{"compound": "germanium-doped Hf0.5Zr0.5O2, antipolar orthorhombic phase (Pbca), dopant concentration 6.25% of cation sites", "system": "epitaxially strained to the (111) plane of the polar phase at -3% biaxial strain, in its own lowest-energy orientation, single Hf15Zr15Ge2O64 SQS", "method": "r2SCAN+rVV10", "mean Bader charge of Ge [e]": 2.52, "mean Bader charge of Hf [e]": 2.72, "mean Bader charge of Zr [e]": 2.69, "mean Bader charge of O [e]": -1.35}
{"compound": "Ge-doped monoclinic ZrO2 (P21/c) with 6.25% of cation sites substituted", "system": "epitaxially strained to the (001) plane of the polar phase at +3% biaxial strain, in its own lowest-energy orientation, single Zr30Ge2O64 SQS", "method": "r2SCAN+rVV10", "mean Bader charge of Ge [e]": 2.50, "mean Bader charge of Zr [e]": 2.68, "mean Bader charge of O [e]": -1.34}